DFT results

| crystal | symmetry | method | modulus of rigidity (G) [GPa] | Young's modulus (Y) [GPa] | ν | density [g/cm³] | K [GPa] | universal elastic anisotropy index |
|---|---|---|---|---|---|---|---|---|
| CoNiGe | Pnma, orthorhombic | r2SCAN | 73.0 | 193 | 0.32 | 9.17 | 182 | 0.14 |
| ordered Ga0.75Al0.25Sb | P-43m, cubic | r2SCAN+rVV10 | 34.1 | 85.0 | 0.25 | 5.24 | 56.2 | 0.44 |
| VFeIr6 | P4/mmm, tetragonal | r2SCAN | 194 | 485 | 0.25 | 18.9 | 325 | 0.40 |
| RuRh3 | P4/mmm | r2SCAN | 178 | 446 | 0.25 | 12.5 | 296 | 0.25 |
| C28H24N2S2 | P-1, triclinic | r2SCAN+rVV10 | 4.0 | 10.8 | 0.35 | 1.36 | 11.5 | 9.7 |
| Ca2CuGe2 | C2/m | r2SCAN | 44.3 | 107 | 0.21 | 4.53 | 60.9 | 0.08 |
| Ti4Ru5In | P4/mmm, tetragonal | r2SCAN | 109 | 280 | 0.29 | 9.09 | 217 | 0.20 |
| La2ZnSi3 | Fmmm, orthorhombic | r2SCAN | 65.1 | 157 | 0.20 | 5.42 | 86.9 | 0.18 |
| Ti2Nb8Mo | C2/m, monoclinic | r2SCAN | 42.4 | 117 | 0.38 | 8.03 | 168 | 0.50 |
| Ca8RhZn2 | C2/m, monoclinic | r2SCAN | 9.8 | 26.1 | 0.33 | 2.75 | 25.6 | 0.71 |
| Sc5NiRh4 | P4/mmm, tetragonal | r2SCAN | 54.2 | 144 | 0.33 | 7.06 | 142 | 0.23 |
| Mn5GaSe8 | F-43m, cubic | r2SCAN | 18.3 | 50.2 | 0.37 | 5.23 | 63.7 | 2.4 |
| Ta2NbSi2 | P4/mbm, tetragonal | r2SCAN | 127 | 318 | 0.26 | 10.8 | 216 | 0.13 |
| BaNb2O4 | Pbcm, orthorhombic | r2SCAN | 65.7 | 172 | 0.31 | 6.42 | 153 | 3.6 |
| Ba2PdPt2 | Immm, orthorhombic | r2SCAN | 24.6 | 66.4 | 0.35 | 10.2 | 72.2 | 1.1 |
| MgAg9In2 | P4/mmm, tetragonal | r2SCAN | 24.7 | 68.0 | 0.38 | 9.39 | 91.2 | 3.4 |